| crystal | symmetry | theory | result |
|---|---|---|---|
| NbZrPbSrO6 | P2/m | MACE-MPA-0 (machine-learned potential) | Voigt–Reuss–Hill shear modulus 58.93 GPa; Hill-averaged Young's modulus 155.4 GPa; highest Γ-point phonon frequency of the simulation cell 600.7 cm⁻¹; polycrystalline Poisson's ratio ν (Hill average) 0.319; vL (polycrystal) 5.720 km/s; aggregate shear-wave velocity VS 2.952 km/s |
| AlCdCuMn | P4mm | MACE-MPA-0 (machine-learned potential) | Voigt–Reuss–Hill shear modulus 43.36 GPa; Hill-averaged Young's modulus 113.5 GPa; C11 144.8 GPa; C12 57.10 GPa; C13 89.39 GPa; C33 130.2 GPa |
| Al2Ga5InP8 | I-4 | SevenNet-l3i5 (machine-learned potential) | Voigt–Reuss–Hill shear modulus 38.71 GPa; Hill-averaged Young's modulus 98.52 GPa; highest Γ-point phonon frequency of the simulation cell 404.1 cm⁻¹; E_mix (ref. In3AlP4 and Ga3AlP4, both I-42m) 3.891 meV/atom; polycrystalline Poisson's ratio ν (Hill average) 0.273; empirically estimated Vickers hardness 5.845 GPa |
| NbTaSc2O8 | P2 | DFT-PBE | Voigt–Reuss–Hill shear modulus 68.28 GPa; Hill-averaged Young's modulus 180.9 GPa; highest Γ-point phonon frequency of the simulation cell 795.7 cm⁻¹; E_mix (ref. ScTaO4 and ScNbO4, both P2/c) 0.004 meV/atom; polycrystalline Poisson's ratio ν (Hill average) 0.325; vL (polycrystal) 6.792 km/s |